compound	symmetry	system	functional	remark	result
aqueous Si(OSiH3)3-OH + F⁻ reaction (Si–O cleavage, SiO2 cluster model)	-	3 further explicit waters, etchant at 1 mol/L, associative path	ωB97M-V/SMD//B3LYP-D4	this method missed its lab check	gas-phase electronic contribution to the activation free energy at 25 °C -37.5 kJ/mol; implicit solvation contribution to the free energy barrier at 25 °C 62.6 kJ/mol; vibrational zero-point term in the activation Gibbs energy at T = 25 °C -0.2 kJ/mol; ΔH_therm contribution to ΔG‡(25 °C) -4.2 kJ/mol; −TΔS contribution to ΔG‡ at 25 °C 69.5 kJ/mol
silicon carbide	P63mc, #186	interstitial H at the (3,1) single Shockley stacking fault on the (0001) plane, 4H polytype, Zhdanov numbers counted towards the Si face, charge +1, relative to its lowest site in the bulk on the polar fault's lower-energy side	r²SCAN (VASP)	not checked against measurements; a relaxation didn't converge; uncertain by about 0.005 eV from the potential step across the fault	E_site (0.3 Å from the fault midplane toward the cation face, neighbors: 1 C) 0.079 eV; relative defect energy ΔE at a site neighbouring 1 C, 0.5 Å from the fault mid-plane on the anion-face side 0.057 eV; E_site (1.9 Å from the fault midplane toward the cation face, neighbors: 1 C) 0.256 eV; relative defect energy ΔE at a site neighbouring 1 C, 2.3 Å from the fault mid-plane on the anion-face side 0.004 eV; E_site (3.3 Å from the fault midplane toward the cation face, neighbors: 1 C) 0.072 eV; relative defect energy ΔE at a site neighbouring 1 C, 4.3 Å from the fault mid-plane on the anion-face side 0.017 eV